TiPbO$_{3}$ (#38)
functional: PBE
length of lattice vector a: 3.904 Å
volumetric mass density: 7.696 g cm⁻³
⟨d$_{NN}$⟩: 1.980 Å
mean separation ⟨d⟩ between lead and its 12 closest neighbors: 2.873 Å
experiment: TiPbO3 (perovskite, P4mm): density = 8.014 g/cm³ (from unit-cell volume)

NiCoB$_{2}$ (#38)
functional: PET-OMat-S (machine-learned potential)
G$_{Hill}$: 121.5 GPa
Young's modulus E in the Hill approximation: 317.7 GPa
Poisson's ratio ν$_{H}$ in the Hill approximation: 0.308
aggregate compressional wave velocity V$_{P}$: 7.742 km/s
transverse sound velocity v$_{t}$ of the polycrystalline aggregate: 4.078 km/s
elastic Debye temperature θ$_{D}$: 681.2 K

ordered ZnTe$_{0.25}$Se$_{0.75}$ (#215), neutral Zn vacancy defect ($\mathrm{Vac_{Zn}}$), 32-atom cell, from the pure elements
functional: PBE
formation energy: 2.80 eV

B2 IrAl (Pm-3m), Cd substituting for Al, 1 in 16
functional: PBE
remark: doubtful: it includes the strain energy of another functional's geometry
substitutional energy: 2.29 eV

HfSeTe (P2/m), sheet, 1 layer
functional: LDA
remark: doubtful: it includes the strain energy of another functional's geometry
E$_{f}$: -0.99 eV/atom

ordered Ga$_{0.125}$Al$_{0.875}$(11$\bar{2}$0) surface (#166), 4.1 Å film
functional: PET-MAD-S 1.6 (machine-learned potential)
surface energy: 0.99 J/m²

BSbO$_{4}$(110) surface (#141), 6.7 Å film
functional: PBEsol
surface energy: 1.21 J/m²

ordered Hf$_{0.5}$Zr$_{0.5}$B$_{2}$ (#71)
functional: PET-MAD-S 1.6 (machine-learned potential)
transverse sound velocity v$_{t}$ of the polycrystalline aggregate: 4.840 km/s
elastic Debye temperature θ$_{D}$: 731.1 K